formula  space group  case  theory  result
Zr7N8  C2/m  -  r²SCAN+rVV10  reflectance contrast between polarisations at 633 nm 8 points; mean imaginary relative permittivity ε″ due to interband transitions in the 800–2500 nm range 18.0; average 700–1350 nm optical absorption per particle volume for a small spherical nanoparticle in water 8.2 μm² per μm³; average 400–700 nm optical absorption per particle volume for a small spherical nanoparticle in water 31.0 μm² per μm³
BeZnSi2As4  I-4  -  r²SCAN, harmonic  r2SCAN-calculated lowest optical vibrational frequency at Γ (minus sign for imaginary modes) 102 cm-1; r2SCAN wavenumber of the highest optical mode at Γ excluding the non-analytical term 509 cm-1; min. cell-doubling phonon freq. (r2SCAN, imaginary as negative) 73 cm-1; frequency of the most unstable phonon mode from r2SCAN (negative, or 0 if all modes are stable) 0 cm-1; highest r2SCAN phonon frequency 516 cm-1; centre of gravity of the r²SCAN vibrational density of states 257 cm-1
Cu2SiSe3  Cc  -  AMSET without the carriers' screening of phonons (r²SCAN's bands fitted to HSE06's, with spin-orbit coupling)  n-type Seebeck coefficient S (10¹⁹ cm⁻³, 600 K, AMSET) -175 μV K⁻¹; Fröhlich scattering rate for electrons in the pristine material at 600 K 21.7 per ps; polar optical phonon (POP) fraction of intrinsic electron scattering at 600 K 85 %; σ (AMSET, ne = 10¹⁹ cm⁻³, T = 600 K) 268 S/cm
Mn6AlSi  P4/mmm  transition: Curie  r²SCAN disordered spins  mean-field estimate of the Curie point from a disordered-spin calculation 1188 K